crystal; case; theory; remark; ground-state partial charge on Ir from Bader analysis [e]; net Bader charge of the core-ionized iridium atom, core-hole charge included [e]
clean (111) surface of iridium; "surface Ir atom (bonded to 9 Ir, and to Si of the adsorbate; level with the adsorbate-free surface's top heavy atom) beside intact adsorbed SiCl4, at a coverage of 0.98/nm²"; r2SCAN on r2SCAN+rVV10 geometries; at best metastable, as a reacted form is lower; -0.37; -0.52